DFT results

Sr$_8$Ti$_7$GeO$_{24}$ (space group #221)
functional: DFT (r2SCAN)
theoretical density: 5.25 g/cm3
cohesive energy of the solid: 6.31 eV per atom

Mn$_8$CoNiPt$_6$ (space group #63)
functional: DFT (r2SCAN)
theoretical density: 12.75 g/cm3
energy above the convex hull of competing phases: 52 meV atom⁻¹
cohesive energy of the solid: 4.91 eV per atom
DOS at E$_F$: 0.27 per eV per atom

BaPdSe (space group #198)
functional: DFT (r2SCAN)
theoretical density: 6.60 g/cm3
energy above the convex hull of competing phases: 294 meV atom⁻¹
cohesive energy of the solid: 4.19 eV per atom

Y4ScN5 (space group C2/m)
functional: r²SCAN+rVV10
theoretical density: 5.61 g/cm3
energy above the convex hull of competing phases: 39 meV atom⁻¹
cohesive energy of the solid: 6.60 eV per atom

FeNb$_2$O$_3$ (space group #123)
functional: DFT (PBEsol)
theoretical density: 6.97 g/cm3
energy above the convex hull of competing phases: 221 meV atom⁻¹
DOS at E$_F$: 0.47 per eV per atom

Tl2Mg12Zn12Te13Se13 (space group P1)
functional: HSEsol
theoretical density: 4.81 g/cm3
energy above the convex hull of competing phases: 63 meV atom⁻¹

hP6-WB$_2$
functional: DFT (r2SCAN)
theoretical density: 11.94 g/cm3
cohesive energy of the solid: 7.14 eV per atom
DOS at E$_F$: 0.107 per eV per atom
experiment: WB2 (phase not stated): density = 13 g/cm³

Ni$_2$Pt$_3$ (space group #139)
functional: DFT (r2SCAN)
theoretical density: 17.19 g/cm3
energy above the convex hull of competing phases: 10 meV atom⁻¹
cohesive energy of the solid: 5.39 eV per atom
DOS at E$_F$: 0.89 per eV per atom